[HSE06] monoclinic ferric titanate [No. 15], (1 0 0) surface, top layer O, then Fe, O and TiO, from the bulk band edges: ionisation energy = 7.51 eV
[HSE06] cubic rubidium dodecahydro-closo-dodecaborate [No. 202], (3 3 1) surface, top layer H (out of BH), then H (out of BH2), BH (out of B2H), H (out of BH), B (out of BH), B (out of B2H), B, RbH, BH (out of BH2), BH, B (out of BH) and BH2, from the bulk band edges: ionisation energy = 7.97 eV
[HSE06] orthorhombic LaGaOSe2 [No. 29], (1 0 0) surface, top layer a half layer of O, then Ga, from the bulk band edges: ionisation energy = 6.22 eV
[HSE06] Ba2Ag2NiO2Se2 [I4/mmm], (001) surface, ending in half a plane of Se over 2 Ag, from the bulk band edges: ionisation energy = 6.43 eV
[HSE06] tetragonal cesium hydrosulfide [No. 87], (1 0 1) surface, top layer H, then CsS2H, from the bulk band edges: ionisation energy = 5.19 eV
[r2SCAN] monoclinic Ca2RhNbO6 [No. 14], (1 0 -1) surface, top layer 2 O, then O, from the bulk band edges: ionisation energy = 4.97 eV
[r2SCAN] kesterite-type copper magnesium tin selenide, (0 0 1) surface, top layer Cu (out of CuSn), then 2 Se, from the bulk band edges: ionisation energy = 6.24 eV
[r2SCAN] Aurivillius-phase SBT [No. 36], (1 1 0) surface, top layer O, then BiO and TaO, from the bulk band edges: ionisation energy = 6.87 eV
[r²SCAN+rVV10] C9H4MnN2O4 [P21/c], (10-3) surface, ending in O (out of C3ONH) over H (out of COH2), C (out of MnC2ON), CH (out of C2OH), CO (out of C2OH), MnCON (out of MnC2ON), COH (out of COH2), C3ONH, 2 C, C3NH (out of C3ONH) and COH2, from the bulk band edges: ionisation energy = 5.75 eV
[r²SCAN+U] orthorhombic GdTi2O5 [No. 55], (1 0 0) surface, top layer 2 O, then Gd, from the bulk band edges: ionisation energy = 3.46 eV
[r2SCAN] Tl2TiO3 [Pnma], (101) surface, ending in Tl over Tl and O, from the bulk band edges: ionisation energy = 4.82 eV
[HSE06] InTeCl [P21/c], (110) surface, ending in Cl over TeCl, from the bulk band edges: ionisation energy = 6.99 eV
[r²SCAN+rVV10] β-tellurium dioxide, (1 0 0) surface, top layer a half layer of Te, then a half layer of O, a half layer of O, a half layer of O, a half layer of O, a half layer of Te and Te, from the bulk band edges: ionisation energy = 5.46 eV
[r2SCAN] monoclinic La2O2(O2) [No. 12], (0 0 1) surface, top layer O, then La, from the bulk band edges: ionisation energy = 5.30 eV
[HSE06] monoclinic Ni2Te3O8 [No. 15], (1 1 0) surface, top layer O, then Ni, from the bulk band edges: ionisation energy = 6.87 eV
[HSE06] alpha-zinc molybdate, (0 1 0) surface, top layer a half layer of O, then ZnO (out of Zn2MoO2), Mo, O, a half layer of O and 2 O, from the bulk band edges: ionisation energy = 8.74 eV
[HSE06] Ba3SrF8 [I4/mmm], (102) surface, ending in Ba3SrF8 over Ba3SrF8, from the bulk band edges: ionisation energy = 8.18 eV
[r²SCAN+U] ilmenite-type ZnMnO3, (10-14) surface, top layer O, then 2 O, from the bulk band edges: ionisation energy = 7.30 eV
[HSE06] BiMgO3 [P21/c], (001) surface, ending in O over O and 2 Bi, from the bulk band edges: ionisation energy = 5.22 eV
[HSE06] monoclinic AgVTeO5 [No. 14], (0 1 1) surface, top layer AgO, then Te and O, from the bulk band edges: ionisation energy = 6.54 eV
[r2SCAN] RbPbIO6 [P6322], (10-10) surface, ending in Pb (out of PbI) over 2 O, 2 O, I (out of PbI) and 2 O, from the bulk band edges: ionisation energy = 6.53 eV
[HSE06] orthorhombic AgAlTeS [No. 24], (1 0 1) surface, top layer Te, then Al, from the bulk band edges: ionisation energy = 5.95 eV
[HSE06] monoclinic GeVTe6 [No. 12], (2 0 1) surface, top layer a half layer of Te, then Te, Te, a half layer of Te and V, from the bulk band edges: ionisation energy = 4.80 eV
[HSE06] tetragonal Cu2MgSiTe4 [No. 121], (0 0 1) surface, top layer a half layer of Cu, then 2 Te, from the bulk band edges: ionisation energy = 5.06 eV
[r2SCAN] triclinic CeHf3O8 [No. 2], (0 1 0) surface, top layer O, then O and O, from the bulk band edges: ionisation energy = 7.33 eV
[HSE06] cubic LaCu7O12 [No. 204], (1 1 0) surface, top layer 2 O, then O, from the bulk band edges: ionisation energy = 7.32 eV
[HSE06] triclinic LuWO4Cl [No. 2], (0 1 0) surface, top layer Cl, then O, from the bulk band edges: ionisation energy = 9.10 eV
[HSE06] hexagonal chromium disilicide, (10-10) surface, top layer a half layer of Si, then Si, from the bulk band edges: ionisation energy = 4.67 eV
[r2SCAN] monoclinic CuTi2O2(PO4)2 [No. 14], (0 0 1) surface, top layer Ti, then O, from the bulk band edges: ionisation energy = 5.53 eV
[HSE06] cubic stannous tungstate [No. 198], (2 0 1) surface, top layer O, then O, Sn (out of SnO), O (out of SnO) and SnW, from the bulk band edges: ionisation energy = 7.22 eV
[r²SCAN+rVV10] MgHgTe2 [R3m], (01-18) surface, ending in MgTe (out of MgHgTe2) over MgHgTe2, from the bulk band edges: ionisation energy = 5.64 eV
[r²SCAN+U] cubic TiV2O4 [No. 227], (1 1 1) surface, top layer a half layer of V, then 4 O, from the bulk band edges: ionisation energy = 3.19 eV